Task: estimate the Boltzmann equation in r²SCAN+rVV10 result for Cd$_4$Te$_3$S (space group Pmm2).
Answer: share of the lattice thermal conductivity that is tunnelling between modes at 300 K by the Boltzmann equation in r2SCAN 2.65 %, ratio of the best direction's lattice thermal conductivity to the worst's at 300 K by the Boltzmann equation in r2SCAN 1.20, lattice thermal conductivity in its worst direction at 300 K by the Boltzmann equation in r2SCAN 3.03 W/(m K), mean width of the phonons, as a share of their frequency, at 300 K by the Boltzmann equation in r2SCAN 2.61 % and mean lattice thermal conductivity at 300 K by the Boltzmann equation in r2SCAN 3.24 W/(m K)

Task: estimate the Boltzmann equation in r²SCAN result for δ-SrSiO$_3$.
Answer: share of the lattice thermal conductivity that is tunnelling between modes at 300 K by the Boltzmann equation in r2SCAN 12.87 %, ratio of the lattice thermal conductivity in r2SCAN at 300 K in the best direction to that in the worst 1.71, lattice thermal conductivity in r2SCAN at 300 K in the worst direction 1.84 W/(m K), mean width of the phonons, as a share of their frequency, in r2SCAN at 300 K 2.2 % and mean lattice thermal conductivity at 300 K by the Boltzmann equation in r2SCAN 2.43 W/(m K)

Task: estimate the Boltzmann equation in r²SCAN result for YNbN$_2$ (space group P6$_3$/mmc).
Answer: share of the lattice thermal conductivity that is tunnelling between modes at 300 K by the Boltzmann equation in r2SCAN 0.08 % and mean width of the phonons, as a share of their frequency, in r2SCAN at 300 K 0.3 %

Task: estimate the Boltzmann equation in r²SCAN+rVV10 result for MgZnTeS (space group R3m).
Answer: share of the lattice thermal conductivity that is tunnelling between modes at 300 K by the Boltzmann equation in r2SCAN 0.59 %, ratio of the best direction's lattice thermal conductivity to the worst's at 300 K by the Boltzmann equation in r2SCAN 1.52, lattice thermal conductivity in its worst direction at 300 K by the Boltzmann equation in r2SCAN 11.50 W/(m K), mean width of the phonons, as a share of their frequency, at 300 K by the Boltzmann equation in r2SCAN 0.85 % and mean lattice thermal conductivity at 300 K by the Boltzmann equation in r2SCAN 15.50 W/(m K)

Task: estimate the Boltzmann equation in r²SCAN result for chalcopyrite MgSiP2 (space group I-42d).
Answer: share of the lattice thermal conductivity that is tunnelling between modes at 300 K by the Boltzmann equation in r2SCAN 0.85 %, ratio of the best direction's lattice thermal conductivity to the worst's at 300 K by the Boltzmann equation in r2SCAN 1.02, lattice thermal conductivity in its worst direction at 300 K by the Boltzmann equation in r2SCAN 26.11 W/(m K), mean width of the phonons, as a share of their frequency, at 300 K by the Boltzmann equation in r2SCAN 0.58 %, mean lattice thermal conductivity at 300 K by the Boltzmann equation in r2SCAN 26.46 W/(m K) and mean lattice thermal conductivity in r2SCAN at 300 K in grains of 20 nm 5.7 W/(m K)

Q: What does Boltzmann equation in r²SCAN give for BaCaCoN$_2$ (space group C2/m)?
A: The share of the lattice thermal conductivity that is tunnelling between modes at 300 K by the Boltzmann equation in r2SCAN is 2.77 % and the mean width of the phonons, as a share of their frequency, in r2SCAN at 300 K is 2.3 %.

Q: What does Boltzmann equation in r²SCAN give for Y$_2$ScN$_3$ (space group P$\bar{3}$m1)?
A: The share of the lattice thermal conductivity that is tunnelling between modes at 300 K by the Boltzmann equation in r2SCAN is 4.04 %, the ratio of the best direction's lattice thermal conductivity to the worst's at 300 K by the Boltzmann equation in r2SCAN is 1.08, the lattice thermal conductivity in its worst direction at 300 K by the Boltzmann equation in r2SCAN is 11.21 W/(m K), the mean width of the phonons, as a share of their frequency, at 300 K by the Boltzmann equation in r2SCAN is 2.14 % and the mean lattice thermal conductivity at 300 K by the Boltzmann equation in r2SCAN is 11.80 W/(m K).

Q: What does Boltzmann equation in r²SCAN+rVV10 give for CaZnTeS (space group R3m)?
A: The share of the lattice thermal conductivity that is tunnelling between modes at 300 K by the Boltzmann equation in r2SCAN is 2.72 %, the ratio of the best direction's lattice thermal conductivity to the worst's at 300 K by the Boltzmann equation in r2SCAN is 2.97, the lattice thermal conductivity in its worst direction at 300 K by the Boltzmann equation in r2SCAN is 1.34 W/(m K), the mean width of the phonons, as a share of their frequency, at 300 K by the Boltzmann equation in r2SCAN is 2.52 %, the mean lattice thermal conductivity at 300 K by the Boltzmann equation in r2SCAN is 3.09 W/(m K) and the mean lattice thermal conductivity in r2SCAN with dispersion forces at 300 K in grains of 20 nm is 1.76 W/(m K).